Q: What does r2SCAN ΔSCF on r2SCAN+rVV10 geometries give for an As atom (in AsH2; bonded to 2 H, and to 2 Ga of the surface) of reacted AsH3 (split into AsH2 (on Ga) and H (on O)) on bare β-Ga₂O₃ (010) surface (adsorbed at a surface density of 0.73 × 10¹⁴ per cm²) (remark: its lab check passed, but had no case like this; the surface is metastable, as it has a lower form; its calibration, in a metal, may not carry over; other products may be lower)?
A: The binding energy Eb of the arsenic 3d5/2 level with respect to the vacuum level of the surface without adsorbates (calibrated to one measured line) is 48.32 eV.

Task: estimate the PBEsol ΔSCF on r2SCAN+rVV10 geometries result for an As atom (bonded to 3 H, and to In of the surface) of intact adsorbed AsH3 on bare InP(110) (coverage 0.68 per nm²) (remark: its lab check passed, but had no case like this; its calibration, in a metal, may not carry over).
Answer: binding energy Eb of the arsenic 3d5/2 level with respect to the vacuum level of the surface without adsorbates (calibrated to one measured line) 48.01 eV

Task: estimate the HSE06 ΔSCF on r2SCAN+rVV10 geometries result for an As atom (bonded to 3 H, and to Hf of the surface) of intact adsorbed AsH3 on a-HfO₂ (6.7 F/nm²) (adsorbed at a surface density of 0.84 × 10¹⁴ per cm²) (remark: its lab check passed, but had no case like this; one small patch, and a learned potential made the glass; the surface is metastable, as it has a lower form; its calibration, in a metal, may not carry over; a bond of the surface opens).
Answer: binding energy Eb of the arsenic 3d5/2 level with respect to the vacuum level of the surface without adsorbates (calibrated to one measured line) 49.11 eV

Q: What does HSE06 ΔSCF on r2SCAN+rVV10 geometries give for a surface As atom (bonded to 3 Ga and As; 0.2 Å below the adsorbate-free surface's top heavy atom) beside reacted SF6 (split into F3S (with no bond to the surface) and 3 × F (on Ga)) on GaAs(110) (clean surface) (adsorbed at a surface density of 0.74 × 10¹⁴ per cm²) (remark: its lab check passed, but had no case like this; its calibration, in a metal, may not carry over; other products may be lower)?
A: The binding energy Eb of the arsenic 3d5/2 level with respect to the vacuum level of the surface without adsorbates (calibrated to one measured line) is 46.02 eV.